Formula & Space group & Functional & Remark & Result \\
\hline
YGaH6 & Fm-3m, cubic & LAK & - & V/N 14.4 Å³ per atom \\
TiMnIrSn & F-43m, cubic & BLYP & without LO-TO splitting & maximum zone-center phonon frequency (no LO-TO splitting) 209 cm-1 \\